When the calcium iridium oxide Ca2Ir3O8 in C2/m is calculated with r2SCAN, the formation energy is -1.63 eV/atom. We ran r2SCAN on the (001) facet of MgCa3Ge2O8 in P21/c and found that its ionization energy is 6.14 eV. When Y2FeC4 in Ibam is calculated with r2SCAN, the largest atomic moment is 0.51 μB, the magnetisation is 0.00 T, the size of the spin polarisation at Fermi level is 0.00 % and the lead of parallel spins over the best other order is -5 meV per magnetic atom. We ran r2SCAN+D4 on the (100) facet of BiTeO3I in P21/c and found that its surface energy is 0.13 J/m2. When Sr2Si5N8 in Pmn21 is calculated with the study of doping limits (r2SCAN, against HSE06's band edges), the p-type doping limit above the valence-band top is 0.04 eV and the n-type doping limit below the conduction-band bottom is 1.05 eV. We ran r2SCAN+rVV10 on Ba4Sb4Te11 in Pnnm and found that its volume is 36.7 Å³/atom. When the (103) facet of intermetallic V2Cu in Immm is calculated with r2SCAN, the work function is 3.89 eV. When a Cu_i center in ordered BeSiAs0.5P1.5 in C2 is calculated with the study of a defect (r2SCAN, against HSE06's band edges), the defect's formation energy in mid-gap, under the growth that favours it is 1.59 eV and the interstitial's formation energy in mid-gap, from its element is 1.59 eV. We ran r2SCAN on the cesium tin telluride Cs2SnTe5 in I4/mcm and found that its bulk modulus is 16 GPa. When the (40-1) facet of intermetallic LaNi2In2 in C2/m (spin-restricted) is calculated with r2SCAN+rVV10, the surface energy is 1.16 J/m2. When LiMgAlSe3 in Cc is calculated with G0W0@r2SCAN (with r2SCAN's spin-orbit coupling added), the computed least direct gap by G0W0 with spin-orbit coupling is 4.67 eV and the computed excess of the least direct gap over the band gap by G0W0 with spin-orbit coupling is 0.00 eV. We ran a fit to the RPA's screening (on r2SCAN's bands) on Ag2SiO3 in P212121 and found that its inverse range of the screening is 1.40 Å⁻¹.